{"formula": "orthorhombic Zr₂TiSnN₄Cl₄", "sg": "Fmm2", "case": "2D form, 1 monolayer", "xc": "r²SCAN+D3(BJ)", "EA [eV]": 5.06}
{"formula": "(112̄0)-oriented rhombohedral GaAlPSb surface", "sg": "R3m", "case": "8.2 Å thick film", "xc": "GGA-PBE", "EA [eV]": 3.95}